Calculated properties

[r2SCAN+rVV10] CaAl2Si2-type As₂BaMg₂: density = 4.17 g/cm3, energy relative to competing phases = -127 meV atom⁻¹, E_coh per atom = 3.55 eV atom⁻¹
[r2SCAN+rVV10] BiBrCaO₂ [I4mm, #107]: density = 6.21 g/cm3, energy relative to competing phases = -67 meV atom⁻¹